Calculated properties

Calculations on SiGe3 [No. 156] with PBEsol (remark: doubtful: the gap is so narrow that the bands may be crossed or inverted) yield a calculated lowest direct band-gap energy E_dir of 0.061 eV.

Experimentally, ZnSe0.5Te0.5 (alloy, F-43m) has a band gap of 2.3 eV. Calculations on Zn2SeTe [No. 156] with PBEsol yield a calculated lowest direct band-gap energy E_dir of 0.435 eV.